Calculated properties

[HSE06] interstitial H near the interface of amorphous Al2O3 on amorphous InGaZnO4, 4.5 Å into the amorphous InGaZnO4 from interface 1, bonded to 1 O at charge +1, bonded to 1 Ga at charge -1 (remark: one site in one model; a metastable level; the glass itself may hold the carrier; the H stays a proton, with its electrons on the stack's own atoms; this method missed its lab check): transition level above valence band of amorphous InGaZnO4 (0/-1) = 2.21 eV, transition level below conduction band of amorphous InGaZnO4 (0/-1) = 0.42 eV, transition level above valence band of amorphous Al2O3 (0/-1) = 1.77 eV, transition level below conduction band of amorphous Al2O3 (0/-1) = 3.66 eV